At the DFT (r2SCAN) level, single hydrogen atom at an oxygen vacancy site in amorphous In-W-Zn oxide, cation ratio In:W:Zn = 3:1:2 (12 sampled sites that can trap electrons, Fermi level at the conduction band minimum) (remark: a learned potential made the glass; not checked against measurements; single trapped electrons weren't searched, and may be lower in hybrids) shows a fraction of sites with stable charge state +1 of 92 % and a fraction of sites with stable charge state -1 of 8 %.

According to hybrid DFT (HSE06), interstitial H in amorphous In-W oxide (In:W = 14:1) (18 sampled sites that can trap electrons, Fermi level at the conduction band minimum) (remark: a learned potential made the glass; not checked against measurements; single trapped electrons weren't searched, and may be lower in hybrids) has a fraction of sites with stable charge state +1 of 100 %.